At the r2SCAN+rVV10 level, monoclinic Sn3AsSCl [P2_1/m, #11] shows a number of 5s electrons per tin atom in filled states of 1.8, a tin 5s band centre (filled states only, Fermi level at zero) of -6.71 eV, a number of 5p electrons per tin atom in filled states of 1.8, a number of 4s electrons per arsenic atom in filled states of 1.6, an arsenic 4s band centre (filled states only, Fermi level at zero) of -11.34 eV and a number of 4p electrons per arsenic atom in filled states of 3.7. According to r2SCAN+U+rVV10, monoclinic NiSb2F8·6H2O [P2_1/c, #14] has a number of 2p electrons per oxygen atom in filled states of 5.0, an occupied O 2p band centre relative to the VBM of -4.01 eV, a number of 1s electrons per hydrogen atom in filled states of 0.3, an occupied H 1s band centre relative to the VBM of -6.86 eV, a number of 2p electrons per fluorine atom in filled states of 5.6 and an occupied F 2p band centre relative to the VBM of -3.10 eV.